Calculated properties

tetragonal ordered Mg$_{0.5}$Zn$_{0.5}$Se in P$\bar{4}$m2, no. 115, Ru in an interstitial position, ordered alloy by DD-RSH-CAM => distance from the Ru atom to its nearest neighbour, Se (charge +2) 2.66 Å, distance from the Ru atom to its nearest neighbour, Zn (charge +1) 2.65 Å, distance from the Ru atom to its nearest neighbour, Zn (charge 0) 2.56 Å